HSE06 on r²SCAN geometries gives Ge-substituted GaN (P63mc, N-site dopant fraction 2.78%, dopant concentration 1.2×10²¹ cm⁻³) (periodic array of neutral dopants, at the undoped r2SCAN lattice, no spin-orbit coupling) (remark: not checked against measurements) a calculated mean energy of the third-lowest minority-spin impurity band in the gap (above the valence band edge) of 1.98 eV, a calculated bottom of the third-lowest minority-spin impurity band in the gap (above the valence band edge) of 1.93 eV, a calculated top of the third-lowest minority-spin impurity band in the gap (above the valence band edge) of 2.14 eV, a filling of the third-lowest minority-spin impurity band in the gap of 25 %, a share on Ge of the third-lowest minority-spin impurity band in the gap of 31 % and a share on Ge's neighbors of the third-lowest minority-spin impurity band in the gap of 26 %.
HSE06 on r²SCAN geometries predicts that Ge-substituted GaN (P63mc, N-site dopant fraction 6.25%, dopant concentration 2.7×10²¹ cm⁻³) (periodic array of neutral dopants, at the undoped r2SCAN lattice, no spin-orbit coupling) (remark: not checked against measurements; the valence band edge is ill-defined) has a calculated mean energy of the third-lowest minority-spin impurity band in the gap (above the valence band edge) of 2.25 eV, a calculated bottom of the third-lowest minority-spin impurity band in the gap (above the valence band edge) of 1.34 eV, a calculated top of the third-lowest minority-spin impurity band in the gap (above the valence band edge) of 2.94 eV, a filling of the third-lowest minority-spin impurity band in the gap of 22 %, a share on Ge of the third-lowest minority-spin impurity band in the gap of 34 % and a share on Ge's neighbors of the third-lowest minority-spin impurity band in the gap of 30 %.
TASK on r²SCAN geometries gives 4H-SiC (P63mc) with a substitutional Al concentration of 3.0×10²¹/cm³ (6.25% of C lattice sites) (periodic array of neutral dopants, site beside 4 Si (hexagonal), at the undoped r2SCAN lattice, site symmetry 3m, no spin-orbit coupling) (remark: not checked against measurements; another form is close in energy, and other methods may prefer it) a calculated mean energy of the third-lowest minority-spin impurity band in the gap (above the valence band edge) of 2.48 eV, a calculated bottom of the third-lowest minority-spin impurity band in the gap (above the valence band edge) of 1.49 eV, a calculated top of the third-lowest minority-spin impurity band in the gap (above the valence band edge) of 3.25 eV, a filling of the third-lowest minority-spin impurity band in the gap of 41 %, a share on Al of the third-lowest minority-spin impurity band in the gap of 24 % and a share on Al's neighbors of the third-lowest minority-spin impurity band in the gap of 38 %.
HSE06 on r²SCAN geometries gives 4H-SiC (P63mc) with a substitutional In concentration of 1.3×10²¹/cm³ (2.78% of C lattice sites) (periodic array of neutral dopants, site beside 4 Si (hexagonal), at the undoped r2SCAN lattice, site symmetry 3m, no spin-orbit coupling) (remark: not checked against measurements; another form is close in energy, and other methods may prefer it) a calculated mean energy of the third-lowest minority-spin impurity band in the gap (above the valence band edge) of 2.53 eV, a calculated bottom of the third-lowest minority-spin impurity band in the gap (above the valence band edge) of 2.45 eV, a calculated top of the third-lowest minority-spin impurity band in the gap (above the valence band edge) of 2.77 eV, a filling of the third-lowest minority-spin impurity band in the gap of 25 %, a share on In of the third-lowest minority-spin impurity band in the gap of 30 % and a share on In's neighbors of the third-lowest minority-spin impurity band in the gap of 26 %.
HSE06 on r²SCAN geometries gives 4H-SiC (P63mc) with a substitutional Ga concentration of 1.3×10²¹/cm³ (2.78% of C lattice sites) (periodic array of neutral dopants, site beside 4 Si (hexagonal), at the undoped r2SCAN lattice, site symmetry 3m, no spin-orbit coupling) (remark: not checked against measurements; another form is close in energy, and other methods may prefer it; the valence band edge is ill-defined) a calculated mean energy of the third-lowest minority-spin impurity band in the gap (above the valence band edge) of 1.82 eV, a calculated bottom of the third-lowest minority-spin impurity band in the gap (above the valence band edge) of 1.75 eV, a calculated top of the third-lowest minority-spin impurity band in the gap (above the valence band edge) of 2.06 eV, a filling of the third-lowest minority-spin impurity band in the gap of 25 %, a share on Ga of the third-lowest minority-spin impurity band in the gap of 31 % and a share on Ga's neighbors of the third-lowest minority-spin impurity band in the gap of 26 %.
r2SCAN meta-GGA gives 4H-SiC (P63mc) with a substitutional Al concentration of 1.3×10²¹/cm³ (2.78% of C lattice sites) (periodic array of neutral dopants, site beside 4 Si (quasi-cubic), at the undoped r2SCAN lattice, site symmetry 3m, no spin-orbit coupling) (remark: not checked against measurements; another form is close in energy, and other methods may prefer it) a calculated mean energy of the third-lowest minority-spin impurity band in the gap (above the valence band edge) of 1.73 eV, a calculated bottom of the third-lowest minority-spin impurity band in the gap (above the valence band edge) of 1.43 eV, a calculated top of the third-lowest minority-spin impurity band in the gap (above the valence band edge) of 1.96 eV, a filling of the third-lowest minority-spin impurity band in the gap of 19 %, a share on Al of the third-lowest minority-spin impurity band in the gap of 20 % and a share on Al's neighbors of the third-lowest minority-spin impurity band in the gap of 31 %.
HSE06 on r²SCAN geometries gives Al-doped 4H-SiC (P6₃mc, 1.56% of C sites substituted, 7.6×10²⁰ cm⁻³) (periodic array of neutral dopants, site beside 4 Si (hexagonal), at the undoped r2SCAN lattice, site symmetry 3m, no spin-orbit coupling) (remark: not checked against measurements; another form is close in energy, and other methods may prefer it) a calculated mean energy of the third-lowest minority-spin impurity band in the gap (above the valence band edge) of 1.86 eV, a calculated bottom of the third-lowest minority-spin impurity band in the gap (above the valence band edge) of 1.83 eV, a calculated top of the third-lowest minority-spin impurity band in the gap (above the valence band edge) of 1.95 eV, a filling of the third-lowest minority-spin impurity band in the gap of 25 %, a share on Al of the third-lowest minority-spin impurity band in the gap of 20 % and a share on Al's neighbors of the third-lowest minority-spin impurity band in the gap of 31 %.
HSE06 on r²SCAN geometries gives 4H-SiC (P63mc) with Bi on 6.25% of the C sites (3.0×10²¹ cm⁻³) (periodic array of neutral dopants, site beside 4 Si (hexagonal), at the undoped r2SCAN lattice, site symmetry 3m, no spin-orbit coupling) (remark: not checked against measurements; another form is close in energy, and other methods may prefer it; the valence band edge is ill-defined) a calculated mean energy of the third-lowest minority-spin impurity band in the gap (above the valence band edge) of 2.23 eV, a calculated bottom of the third-lowest minority-spin impurity band in the gap (above the valence band edge) of 2.04 eV, a calculated top of the third-lowest minority-spin impurity band in the gap (above the valence band edge) of 2.78 eV, a filling of the third-lowest minority-spin impurity band in the gap of 33 %, a share on Bi of the third-lowest minority-spin impurity band in the gap of 37 % and a share on Bi's neighbors of the third-lowest minority-spin impurity band in the gap of 22 %.
r2SCAN meta-GGA gives 4H-SiC (P63mc) with a substitutional Sb concentration of 3.0×10²¹/cm³ (6.25% of C lattice sites) (periodic array of neutral dopants, site beside 4 Si (hexagonal), at the undoped r2SCAN lattice, site symmetry 3m, no spin-orbit coupling) (remark: not checked against measurements; another form is close in energy, and other methods may prefer it; the valence band edge is ill-defined) a calculated mean energy of the third-lowest minority-spin impurity band in the gap (above the valence band edge) of 2.14 eV, a calculated bottom of the third-lowest minority-spin impurity band in the gap (above the valence band edge) of 1.66 eV, a calculated top of the third-lowest minority-spin impurity band in the gap (above the valence band edge) of 2.62 eV, a filling of the third-lowest minority-spin impurity band in the gap of 17 %, a share on Sb of the third-lowest minority-spin impurity band in the gap of 18 % and a share on Sb's neighbors of the third-lowest minority-spin impurity band in the gap of 29 %.
TASK on r²SCAN geometries gives GaN (P63mc) with Si on 6.25% of the N sites (2.7×10²¹ cm⁻³) (periodic array of neutral dopants, at the undoped r2SCAN lattice, no spin-orbit coupling) (remark: not checked against measurements; the valence band edge is ill-defined) a calculated mean energy of the third-lowest minority-spin impurity band in the gap (above the valence band edge) of 1.61 eV, a calculated bottom of the third-lowest minority-spin impurity band in the gap (above the valence band edge) of 0.83 eV, a calculated top of the third-lowest minority-spin impurity band in the gap (above the valence band edge) of 2.21 eV, a filling of the third-lowest minority-spin impurity band in the gap of 39 %, a share on Si of the third-lowest minority-spin impurity band in the gap of 25 % and a share on Si's neighbors of the third-lowest minority-spin impurity band in the gap of 33 %.
HSE06 on r²SCAN geometries predicts that 4H-SiC (P63mc) with a substitutional Ga concentration of 3.0×10²¹/cm³ (6.25% of C lattice sites) (periodic array of neutral dopants, site beside 4 Si (hexagonal), at the undoped r2SCAN lattice, site symmetry 3m, no spin-orbit coupling) (remark: not checked against measurements; another form is close in energy, and other methods may prefer it; the valence band edge is ill-defined) has a calculated mean energy of the third-lowest minority-spin impurity band in the gap (above the valence band edge) of 2.30 eV, a calculated bottom of the third-lowest minority-spin impurity band in the gap (above the valence band edge) of 1.09 eV, a calculated top of the third-lowest minority-spin impurity band in the gap (above the valence band edge) of 3.13 eV, a filling of the third-lowest minority-spin impurity band in the gap of 22 %, a share on Ga of the third-lowest minority-spin impurity band in the gap of 37 % and a share on Ga's neighbors of the third-lowest minority-spin impurity band in the gap of 32 %.